Formula  Symmetry  System  Functional  Result
In<sub>2</sub>AlP<sub>2</sub>As  Cm, monoclinic  P = 0.5 GPa  SevenNet-0+D3(BJ) (machine-learned potential)  V/N 24.3 Å^3/atom
Ga<sub>4</sub>AlSb<sub>5</sub>  R3m, rhombohedral  -  r²SCAN  lowest q = 0 optical phonon frequency ν<sub>opt</sub> (minus sign if imaginary) 34.72 cm^-1; direction-averaged lattice contribution to the thermal conductivity at room temperature 31.76 W/m-K; lattice thermal conductivity perpendicular to the c axis at room temperature 34.18 W/m-K; lattice thermal conductivity parallel to c (300 K) 26.93 W/m-K; isotropic average of the lattice thermal conductivity tensor at room temperature in the absence of isotopic disorder 32.44 W/m-K